- InGaSeTe, nanosheet, 2L, parallel, top-layer Se over bottom-layer Te: SevenNet-0+D3(BJ) (machine-learned potential) interlayer binding energy Eb of the two sheets 0.221 J/m2
- Hf2Mo2CN3 [P3m1, trigonal]: MACE-MPA-0 (machine-learned potential) stiffness matrix element C44 87.88 GPa, highest zone-center phonon frequency of the computed cell 514.7 cm-1, Poisson's ratio (Hill) 0.315, aggregate compressional wave velocity VP 6.107 km/s, aggregate shear-wave velocity VS 3.176 km/s, ΘD (elastic) 471.1 K
- KNaLi2Cl2I2 [R3m], 1 + 1 superlattice: PBEsol0 calculated Eg 5.00 eV
- Bi2Te2S, sheet, two layers, turned 180°, Te over Te: r2SCAN+D3(BJ) IP 5.51 eV